Simulation summary

PbNi2Tm6 in Immm (wavelength: 430, thickness: 10) was studied in r²SCAN, for the best-conducting or the mean polarisation (remark: above a zero of ε1 at 1.34 eV that is too damped to count), where its E_pl of the lowest plasmon mode (best-conducting or average polarization) equals 13.66 eV.

In3Pt2 in P-3m1 (wavelength: 633, thickness: 10) was studied in r²SCAN+rVV10, for the best-conducting or the mean polarisation (remark: above a zero of ε1 at 1.48 eV that is too damped to count), where its E_pl of the lowest plasmon mode (best-conducting or average polarization) equals 12.30 eV.

Within r²SCAN, for the best-conducting or the mean polarisation, NbNiB2 in Pnma (remark: above a zero of ε1 at 0.82 eV that is too damped to count) is found to have an E_pl of the lowest plasmon mode (best-conducting or average polarization) of 22.99 eV.

Within r²SCAN+rVV10, for the best-conducting or the mean polarisation, Bi2Ca in Cmcm is found to have an E_pl of the lowest plasmon mode (best-conducting or average polarization) of 12.84 eV.

IrZrGe in Pnma (wavelength: 633, thickness: 10) was studied in r²SCAN, for the best-conducting or the mean polarisation (remark: above a zero of ε1 at 0.82 eV that is too damped to count), where its E_pl of the lowest plasmon mode (best-conducting or average polarization) equals 20.76 eV.

Within r²SCAN+rVV10, for the best-conducting or the mean polarisation, Mo12NiSi3 in Pmmm (remark: above a zero of ε1 at 1.35 eV that is too damped to count) is found to have an E_pl of the lowest plasmon mode (best-conducting or average polarization) of 23.26 eV.

Within PBEsol, for the best-conducting or the mean polarisation, Sr2Li2Ge3 in Cmcm (wavelength: 633, thickness: 10) (remark: above a zero of ε1 at 1.06 eV that is too damped to count) is found to have an E_pl of the lowest plasmon mode (best-conducting or average polarization) of 12.51 eV.

TaV2W2Si10 in I4/mmm was studied in r²SCAN, for the best-conducting or the mean polarisation (remark: above a zero of ε1 at 1.17 eV that is too damped to count), where its E_pl of the lowest plasmon mode (best-conducting or average polarization) equals 21.35 eV.

Within r²SCAN, for the best-conducting or the mean polarisation, CrB-type VB (remark: above a zero of ε1 at 0.94 eV that is too damped to count) is found to have an E_pl of the lowest plasmon mode (best-conducting or average polarization) of 12.03 eV.

Within r²SCAN, for the best-conducting or the mean polarisation, GaCoHf4 in P4/nbm (remark: above a zero of ε1 at 3.69 eV that is too damped to count) is found to have an E_pl of the lowest plasmon mode (best-conducting or average polarization) of 8.14 eV.

Within r²SCAN, for the best-conducting or the mean polarisation, BiThSb in P4/nmm (remark: above a zero of ε1 at 1.59 eV that is too damped to count) is found to have an E_pl of the lowest plasmon mode (best-conducting or average polarization) of 15.16 eV.

Within r²SCAN, for the best-conducting or the mean polarisation, CrB-type ScSi in Cmcm (remark: above a zero of ε1 at 1.55 eV that is too damped to count) is found to have an E_pl of the lowest plasmon mode (best-conducting or average polarization) of 16.32 eV.

Within r²SCAN, for the best-conducting or the mean polarisation, ZnNi4Sc in F-43m (remark: above a zero of ε1 at 0.39 eV that is too damped to count) is found to have an E_pl of the lowest plasmon mode (best-conducting or average polarization) of 12.33 eV.

Within r²SCAN, for the best-conducting or the mean polarisation, Ga2Ti6C in P4/mmm (remark: above a zero of ε1 at 0.49 eV that is too damped to count) is found to have an E_pl of the lowest plasmon mode (best-conducting or average polarization) of 16.58 eV.

CoFeSm in Imma was studied in r²SCAN, for the best-conducting or the mean polarisation (remark: above a zero of ε1 at 0.49 eV that is too damped to count), where its E_pl of the lowest plasmon mode (best-conducting or average polarization) equals 14.18 eV.

Within r²SCAN, for the best-conducting or the mean polarisation, CaGe in Cmcm (remark: above a zero of ε1 at 0.95 eV that is too damped to count) is found to have an E_pl of the lowest plasmon mode (best-conducting or average polarization) of 13.17 eV.

Within r²SCAN, for the best-conducting or the mean polarisation, inverse Heusler Fe2CoSi in F-43m (remark: above a zero of ε1 at 0.99 eV that is too damped to count) is found to have an E_pl of the lowest plasmon mode (best-conducting or average polarization) of 21.88 eV.

Within r²SCAN, for the best-conducting or the mean polarisation, Sc11Se12 in Cmmm is found to have an E_pl of the lowest plasmon mode (best-conducting or average polarization) of 2.14 eV.

CrSi2-type TaGe2 was studied in r²SCAN+rVV10, for the best-conducting or the mean polarisation (remark: above a zero of ε1 at 0.77 eV that is too damped to count), where its E_pl of the lowest plasmon mode (best-conducting or average polarization) equals 19.82 eV.

Sc3Hf2Sb3 in P63/mcm was studied in r²SCAN+rVV10, for the best-conducting or the mean polarisation (remark: above a zero of ε1 at 0.96 eV that is too damped to count), where its E_pl of the lowest plasmon mode (best-conducting or average polarization) equals 16.76 eV.

Within r²SCAN, for the best-conducting or the mean polarisation, NiZr2Ge2 in C2/m (remark: above a zero of ε1 at 0.99 eV that is too damped to count) is found to have an E_pl of the lowest plasmon mode (best-conducting or average polarization) of 17.76 eV.

Within r²SCAN, for the best-conducting or the mean polarisation, L21 AlZrCo2 (remark: above a zero of ε1 at 1.07 eV that is too damped to count) is found to have an E_pl of the lowest plasmon mode (best-conducting or average polarization) of 16.03 eV.

Within r²SCAN, for the best-conducting or the mean polarisation, L10 PtCr in P4/mmm (remark: above a zero of ε1 at 0.68 eV that is too damped to count) is found to have an E_pl of the lowest plasmon mode (best-conducting or average polarization) of 11.41 eV.

Within r²SCAN+rVV10, for the best-conducting or the mean polarisation, Sn3Hf5 in P63/mcm (remark: above a zero of ε1 at 1.07 eV that is too damped to count) is found to have an E_pl of the lowest plasmon mode (best-conducting or average polarization) of 16.35 eV.